Computed values

When beryllium telluride (110) (F-43m) deposited on BaPdS$_{2}$(010) (Cmcm) is calculated with r2SCAN+rVV10 with HSE06 band edges, the valence band discontinuity ΔE$_{v}$ (positive if higher in the film) is 1.03 eV and the conduction band discontinuity ΔE$_{c}$ (positive if higher in the film) is 2.21 eV.

We ran r2SCAN+rVV10 on AuSn(0001) (P6$_{3}$/mmc) deposited on cadmium fluoride (111) (Fm-3m) (remark: this method failed a lab check: work of separation) and found that its interfacial work of separation is 0.0843 J/m².

When iridium oxide (110) (P4$_{2}$/mnm) deposited on niobium carbide (100) (Fm-3m) is calculated with r2SCAN+rVV10, the interfacial work of separation is 2.47 J/m², the minimum interfacial distance is 1.99 Å and the V$_{CPD}$ is 2.30 eV.

We ran r2SCAN+rVV10 on copper(111) (Fm-3m) deposited on AuSn(10-11) (P6$_{3}$/mmc), fit 2 and found that its interfacial work of separation is 2.26 J/m², its minimum interfacial distance is 2.49 Å and its V$_{CPD}$ is 0.415 eV.

When strontium sulfide (100) (Fm-3m) deposited on cesium dichloroiodide (12-32) (R-3m) is calculated with r2SCAN+rVV10 with HSE06 band edges, the valence band discontinuity ΔE$_{v}$ (positive if higher in the film) is 2.09 eV and the conduction band discontinuity ΔE$_{c}$ (positive if higher in the film) is 2.30 eV.

When the CdSe$_{0.125}$Te$_{0.875}$/Cd$_{0.5}$Mg$_{0.5}$Se$_{0.5}$Te$_{0.5}$ heterojunction (substrate: MgTe(110)) is calculated with HSE06+SOC, the conduction band discontinuity ΔE$_{c}$ (positive if higher in the second layer) is 0.0704 eV, the valence band discontinuity ΔE$_{v}$ (positive if higher in the first layer) is 0.402 eV, the calculated band gap E$_{g}$ of the first layer is 1.17 eV and the calculated band gap E$_{g}$ of the second layer is 1.64 eV.

When Hf6ZrSnO16 [P-42m] is calculated with r2SCAN meta-GGA, the volume is 14 Å³/atom.

When I41/a CaMoO4(001) on P43212 ZnP2(001) is calculated with r2SCAN+rVV10 with HSE06 band edges, the valence band discontinuity ΔE$_{v}$ (positive if higher in the film) is -3.68 eV and the conduction band discontinuity ΔE$_{c}$ (positive if higher in the film) is -0.982 eV.

When NaPaN$_{2}$ [R-3m] is calculated with r2SCAN meta-GGA, the net magnetization is 0.0 μB/atom.

When Sr$_{3}$Cu$_{2}$Al$_{2}$O$_{5}$S$_{2}$ [I4/mmm] is calculated with r2SCAN meta-GGA, the heat of formation is -2.5 eV atom⁻¹.

We ran r2SCAN+rVV10 on niobium diarsenide (10-1) (C2/m) deposited on yttrium orthosilicate (20-1) (C2/c) (remark: this method failed a lab check: work of separation) and found that its interfacial work of separation is 0.762 J/m².

We ran r2SCAN+rVV10 on ruthenium(0001) (P6$_{3}$/mmc) deposited on barium tungstate (101) (I4$_{1}$/a) (remark: this method failed a lab check: work of separation) and found that its interfacial work of separation is 0.641 J/m².

We ran r2SCAN+rVV10 with HSE06 band edges on the antimony(01-15) (R-3m)/vanadium pentoxide (001) (P2$_{1}$/m) interface (remark: this method failed a lab check: a barrier's change between two metals on one substrate) and found that its barrier height Φ$_{Bn}$ is 0.363 eV and its barrier height Φ$_{Bp}$ is 2.47 eV.

When SrMg$_{2}$As$_{2}$(10-11) (P-3m1) deposited on CaMg$_{2}$As$_{2}$(10-11) (P-3m1) is calculated with r2SCAN+rVV10, the interfacial work of separation is 1.38 J/m², the minimum interfacial distance is 2.64 Å and the interfacial dipole shift is -0.355 eV.

We ran r2SCAN+rVV10 on barium zinc fluoride (010) (Cmc2$_{1}$) deposited on YAG(110) (Ia-3d) and found that its minimum interfacial distance is 1.77 Å.

We ran r2SCAN+rVV10 on yttrium monosilicide (010) (Cmcm) deposited on iron monoboride (210) (Pnma) and found that its interfacial work of separation is 2.79 J/m², its minimum interfacial distance is 2.61 Å and its V$_{CPD}$ is -2.68 eV.